compound; case; method; remark; base-10 logarithm of the uptake rate on Rh(111) relative to HfO₂ at 150 °C; base-10 logarithm of the uptake rate on Rh(111) relative to HfO₂ at 250 °C; base-10 logarithm of the uptake rate on Rh(111) relative to HfO₂ at 350 °C
clean Rh(111) vs. amorphous HfO₂ with 6.7 OH/nm²; initial uptake of tetrakis(dimethylamido)hafnium with no inhibitor, precursor at 10 Pa; transition-state theory on optB88-vdW//r2SCAN+rVV10 (no better than guessing on published processes); "r2SCAN+rVV10 missed its lab check on sticking probabilities; first steps on ideal surfaces, not a film's selectivity; one patch of a glass that a learned potential made; this approach missed its lab check on selectivity; uptake on Rh(111) may be too high"; 0.0; 0.0; 0.0